We ran r2SCAN meta-GGA on a nanosheet of Cd2AsBr (+1.6% in-plane uniaxial strain perpendicular to the shortest lattice vector) (remark: doubtful: the result may owe much to the strain of another method's geometry) and found that its valence band maximum below the vacuum level is 4.51 eV.
We ran DFT (PBE) on orthorhombic Cd$_4$S$_3$Te (space group Amm2, orthorhombic) (+3% (010) biaxial strain, out-of-plane dimension fixed) (remark: doubtful: the gap is so narrow that the bands may be inverted) and found that its reciprocal of the direction-averaged inverse hole effective mass is 0.160 m_0.